{"formula": "amorphous In-Ga oxide (In:Ga = 2:1)", "case": "In atom (bonded to 6 O; 2.82 Å from the defect) at interstitial H (charge +1; as a hydroxyl; nearest metals In at 2.5 Å, In at 2.7 Å, In at 2.7 Å, In at 2.8 Å and In at 2.9 Å)", "xc": "r²SCAN", "remark": "not checked against measurements; a learned potential made the glass; without the cell's charged background, about 0.2 eV higher per unit of positive charge; with the core hole its sign may differ", "initial-state In 1s binding-energy shift (relative to its element's mean in the defect-free film) [eV]": 0.36, "initial-state In 1s binding-energy shift (relative to the same atom without the defect) [eV]": 0.29}